First-principles data

Q: What does r²SCAN give for a-AlO1.29N0.14 deposited on SiGe (remark: a learned potential made the glass; this method failed its lab check)?
A: The gate dielectric density is 3.122 g/cm3 and the ε_inf (insulator) is 2.936.

Q: What does r²SCAN give for PdIr2F9 in P321?
A: The unsigned on-site spin magnetic moment (Ir, w/ SOC) is 0.06 Bohr magnetons.

Q: What does r²SCAN+rVV10 give for Na2HgSe2 in I4/mmm?
A: The Vzz(Hg) is -72.3 ×10²¹ V/m² and the (Vxx − Vyy)/Vzz at the Hg site is 0.00.

Q: What does LDA give for CoNb2O6 in Pbcn?
A: The formation energy from the elements is -2.52 eV/atom.

Task: estimate the r²SCAN with HSE06 band edges result for Nb on Hf's site in Y2Hf2O5Se2 in I4/mmm (in the growth that favours it most) (remark: further charges may be stable).
Answer: formation energy at the VBM for charge state +1 -0.56 eV, formation energy at the VBM for charge state 0 1.08 eV, formation energy at the VBM for charge state -1 3.68 eV and formation energy at the VBM for charge state -3 10.83 eV

Task: estimate the r²SCAN+rVV10 result for Cs6OsP4 in P63mc.
Answer: Vzz(Os) -1.15 ×10²¹ V/m², (Vxx − Vyy)/Vzz at the Os site 0.73, Os quadrupolar coupling constant CQ (absolute value) 23.8 MHz and Os NQR frequency ν_NQR (highest line) 12.9 MHz

Q: What does r²SCAN+rVV10 give for Rb3Ce3CdS8 in R-3m?
A: The Vzz(Rb) is -5.63 ×10²¹ V/m², the (Vxx − Vyy)/Vzz at the Rb site is 0.63, the Rb quadrupolar coupling constant CQ (absolute value) is 18.2 MHz, the Rb NQR frequency ν_NQR (highest line) is 9.67 MHz, the Vzz(Cd) is 2.19 ×10²¹ V/m² and the (Vxx − Vyy)/Vzz at the Cd site is 0.00.

Task: estimate the r²SCAN result for RuIrGa2 in P4/mmm.
Answer: Ir quadrupolar coupling constant CQ (absolute value) 199 MHz and Ir NQR frequency ν_NQR (highest line) 99.5 MHz

Task: estimate the GW (G₀W₀@r²SCAN) result for Cs2AgAuCl6 in I4/mmm.
Answer: calculated bandgap 1.18 eV

Task: estimate the r²SCAN result for V4MnIr5 in P4/mmm.
Answer: μ_0M_s 0.25 T and spin polarization at the Fermi level 5 %

Task: estimate the r²SCAN result for the 197Au Mössbauer spectrum of Rb2Au2Pb in C2/c.
Answer: Au quadrupole splitting 2.81 mm/s, Vzz(Au) 25.3 ×10²¹ V/m² and (Vxx − Vyy)/Vzz at the Au site 0.53

Q: What does r²SCAN give for Ag5AuF8 in I-4?
A: The Vzz(Au) is -21.8 ×10²¹ V/m², the (Vxx − Vyy)/Vzz at the Au site is 0.00, the Au quadrupolar coupling constant CQ (absolute value) is 288 MHz and the Au NQR frequency ν_NQR (highest line) is 144 MHz.

Task: estimate the r²SCAN result for TbAuGe in P63mc.
Answer: Vzz(Au) 21.2 ×10²¹ V/m², (Vxx − Vyy)/Vzz at the Au site 0.00, Au quadrupolar coupling constant CQ (absolute value) 280 MHz and Au NQR frequency ν_NQR (highest line) 140 MHz

Task: estimate the r²SCAN result for the 197Au Mössbauer spectrum of Pt2AuAl in P4/mmm.
Answer: Au quadrupole splitting -1.61 mm/s, Vzz(Au) -15.2 ×10²¹ V/m² and (Vxx − Vyy)/Vzz at the Au site 0.00

Q: What does r²SCAN + spin-orbit coupling give for MnPd8Al2 in Immm?
A: The MAE/V is 0.14 MJ/m³, the E_MCA is 0.15 meV per magnetic atom, the μ₀H_a is 1.1 T, the magnetic hardness parameter is 1.29 and the upper limit of the energy product is 22 kJ/m³.

Q: What does HSE06 give for the point defect H_i in RhSbS3 in Pnma (remark: further charges may be stable)?
A: The E(+1/-1) - E_VBM is 1.13 eV and the E_CBM - E(+1/-1) is 0.11 eV.